compound; system; functional; remark; mean energy of the Ge p level in the valence band (above the valence band edge) [eV]; bottom of the Ge p level in the valence band (above the valence band edge) [eV]; top of the Ge p level in the valence band (above the valence band edge) [eV]; filling of the Ge p level in the valence band [%]; share on Ge of the Ge p level in the valence band [%]
3C-SiC (space group F-43m) doped with 3.0×10²¹ cm⁻³ Ge occupying 6.25% of the C sites; periodic array of neutral dopants, at the undoped r2SCAN lattice, no spin-orbit coupling; LAK on r2SCAN geometries; not checked against measurements; -0.67; -1.03; -0.27; 100; 30